Computed values

| compound | symmetry | case | functional | calculated energy band gap [eV] |
|---|---|---|---|---|
| InAl2PAs2 | I-4m2 | uniaxial strain ∥ [110]: -3% | HSE06 | 1.79 |
| WPt5 | P-62m | - | HSE12s | 0.00 |
| Pt2IrZn | Cmmm | - | HSE12s | 0.00 |
| SrAg5 | F-43m | at 2 GPa | HSE06 | 0.00 |